Simulation summary

Crystal & Space group & System & Functional & Remark & Result & expt. \\
\hline
monoclinic Hf$_{2}$TiS$_{5}$Se & Cm & - & r2SCAN+D3(BJ) & - & atomic volume 21.8 Å^3/atom & - \\
rhombohedral Sc$_{2}$GeS & R$\bar{3}$m & - & vdW-DF3-opt1 & - & atomic volume 18.7 Å^3/atom & - \\
tetragonal ordered In$_{0.5}$Ga$_{0.5}$Sb$_{0.75}$As$_{0.25}$ & P4mm & - & HISS & - & atomic volume 25.2 Å^3/atom & - \\
monoclinic InSbTe$_{2}$ & C2/m & - & DFT (LDA) & - & atomic volume 30.2 Å^3/atom & - \\
orthorhombic Ag$_{2}$CdGeS$_{2}$Se$_{2}$ & Fmm2 & - & r2SCAN+SOC & doubtful: it includes the strain energy of another functional's geometry & formation energy -0.40 eV atom⁻¹ & - \\
hexagonal WCu$_{2}$ & P6/mmm & - & DFT-PBEsol & without LO-TO splitting & highest Γ-point phonon frequency 272 cm-1 & - \\
tetragonal Rb$_{2}$TeF$_{4}$Br$_{2}$ & I4/mmm & - & SevenNet-0 (machine-learned potential) & - & formation energy -2.02 eV atom⁻¹ & - \\
monoclinic Sr$_{4}$MnCuO$_{6}$ & C2/m & - & DFT (LDA) & - & computed VBM–CBM gap 0.00 eV & - \\
tetragonal BaAuSi$_{3}$ & I4mm & - & r2SCAN+SOC & - & formation energy -0.40 eV atom⁻¹ & - \\
Sr4As2BrI & R-3m & - & PET-OMat-S (machine-learned potential) & without LO-TO splitting & highest Γ-point phonon frequency 177 cm-1 & - \\
RbCdYBr5Cl & P1 & +2% uniaxial strain along [001] & r2SCAN+D3(BJ) & - & relative permittivity ε$_{r}$ (electronic contribution, averaged over directions) 2.842; n$_{∞}$ (orientational average) 1.686 & - \\
hexagonal Cd$_{2}$MnO$_{3}$ & P6$_{3}$mc & - & DFT-PBEsol & not the ground state & elastic tensor component C$_{13}$ 90.48 GPa; elastic tensor component C$_{33}$ 148.7 GPa; elastic tensor component C$_{44}$ 14.47 GPa; Poisson's ratio (Hill) 0.423; longitudinal wave speed c$_{L}$ in a polycrystal 4.622 km s⁻¹; v$_{t}$ (polycrystal) 1.688 km s⁻¹ & - \\
rhombohedral ordered TiPdGe$_{0.5}$Si$_{0.5}$ & R3m & - & DFT-PBEsol & doubtful & relative permittivity ε$_{r}$ (electronic contribution, averaged over directions) 21.05; n$_{∞}$ (orientational average) 4.588 & - \\
tetragonal ordered Sr$_{0.5}$Ca$_{0.5}$O & P4/mmm & at 8 GPa & DSH & - & computed VBM–CBM gap 6.41 eV & - \\
cubic Ba$_{2}$Rh & Fm$\bar{3}$m & - & PET-OMat-S (machine-learned potential) & - & lowest ω$_{opt}$(Γ) (< 0 if imaginary) 73.50 cm-1 & - \\
monoclinic ZrSnO$_{4}$ & P2$_{1}$/c & - & DSH & - & computed E$_{g}$^dir 5.331 eV & - \\
CoPSe & P213 & on the lattice of RhPSe & vdW-DF2 & without LO-TO splitting & highest Γ-point phonon frequency 307 cm-1 & - \\
cubic ordered Zr$_{0.75}$Ti$_{0.25}$O$_{2}$ & P$\bar{4}$3m & - & hybrid DFT (HSE06) & - & lowest ω$_{opt}$(Γ) (< 0 if imaginary) 139.7 cm-1 & - \\
monoclinic GeSH$_{2}$ & Cm & - & r2SCAN+rVV10 & doubtful: it relaxed to a cell whose proportions differ from the given one's by over 8% & lowest ω$_{opt}$(Γ) (< 0 if imaginary) 78.56 cm-1 & - \\
SrSnF6 & P312 & +5.4% shear strain between [11-20] and [1-100] & hybrid DFT (HSE06) & - & computed E$_{g}$^dir 8.045 eV & - \\
gamma-TiCu & - & -2.4% biaxial strain in the (100) plane & GAM & - & DOS near E$_{F}$ (about ±0.2 eV) 0.625 states/eV per atom; average band velocity magnitude at E$_{F}$ 3.615 10⁵ m/s; E(ε) − E(0) 9.068 meV/atom; average in-plane normal stress (+ tensile, − compressive) -3.783 GPa & - \\
RbIF & I4/mmm & on the lattice of CsIF & hybrid DFT (HSE06) & without LO-TO splitting & highest Γ-point phonon frequency 233 cm-1 & - \\
vanadium dioxide(R) & - & at 5 GPa & HSE12s & doubtful & computed VBM–CBM gap 0.97 eV & VO2 (monoclinic M1, P21/c) at ambient pressure: optical gap = 0.6 eV (insulating phase) \\
Be2Ge2PBiAs2 & C2 & - & r2SCAN+D3(BJ) & - & effective mass of electrons 0.35 m0 & - \\
cubic SrAgRhH$_{6}$ & F$\bar{4}$3m & on the lattice of CaAgRhH6 & DFT (LDA) & - & computed VBM–CBM gap 2.18 eV & - \\
orthorhombic gadolinium scandate & - & +3% uniaxial strain along [100] & DFT-PBEsol & - & first-shell Sc bond distance (max.) 2.134 angstrom; average transverse strain -0.970 % & - \\
orthorhombic Rh$_{4}$Ni & Immm & - & DFT (r2SCAN) & - & DOS near E$_{F}$ (about ±0.2 eV) 1.459 states/eV per atom & - \\
Sc4As3S & Cmmm & - & DFT-PBEsol & without LO-TO splitting & highest Γ-point phonon frequency 286 cm-1 & - \\
cubic TaCoSi & F$\bar{4}$3m & - & DFT-PBEsol & - & computed E$_{g}$^dir 1.617 eV & - \\
tetragonal beryllium selenide (BeSe) & P4/nmm & -0.5% uniaxial strain along [100] & r2SCAN+D3(BJ) & - & atomic volume 18.4 Å^3/atom & - \\
trigonal BaSbAsO$_{6}$ & P312 & at 8 GPa & DFT (LDA) & - & atomic volume 13.3 Å^3/atom & - \\
monoclinic ordered Sc$_{0.5}$In$_{0.5}$YN$_{2}$ & C2/m & - & DFT-PBEsol & - & lowest ω$_{opt}$(Γ) (< 0 if imaginary) 109.8 cm-1; relative permittivity ε$_{r}$ (electronic contribution, averaged over directions) 9.496; directionally averaged lattice thermal conductivity κ$_{L}$ at 300 K 9.259 W m-1 K-1; lattice thermal conductivity (κ$_{xx}$ + κ$_{yy}$ + κ$_{zz}$)/3 at 300 K with one isotope per element 9.264 W m-1 K-1; n$_{∞}$ (orientational average) 3.082 & - \\